Ta(N(CH3)2)(NH2) adsorbed on N-terminated ε-TaN(10-11) / rev-vdW-DF2 / minimum bond length from adsorbed-species tantalum to surface nitrogen 2.31 Å / shortest Ta(adsorbate)–Ta(surface) bond length 2.74 Å / minimum bond length from adsorbed-species nitrogen to surface tantalum 2.19 Å / longest Ta–N bond in the adsorbed species 2.19 Å / longest C–N bond in the adsorbed species 1.48 Å / d(Ta–C) in the adsorbate 2.59 Å